{"compound": "molybdenum oxide Mo2O3", "space_group": "R-3c", "system": "temperature: 300", "method": "r2SCAN+U", "four-phonon scattering fraction for heat-carrying modes at room temperature from the Boltzmann transport equation with r2SCAN+U [%]": 2.1, "thermal-conductivity-weighted median phonon mean free path Λ_50 at room temperature (Boltzmann transport, r2SCAN with Hubbard U) [nm]": 104.1}
{"compound": "MgNiO2", "space_group": "I41/amd", "system": "temperature: 300", "method": "r2SCAN+U", "four-phonon scattering fraction for heat-carrying modes at room temperature from the Boltzmann transport equation with r2SCAN+U [%]": 5.6, "thermal-conductivity-weighted median phonon mean free path Λ_50 at room temperature (Boltzmann transport, r2SCAN with Hubbard U) [nm]": 399.6, "Δκ_lat/κ_lat on full isotopic enrichment of every element (r2SCAN+U, 300 K) [%]": 2.9}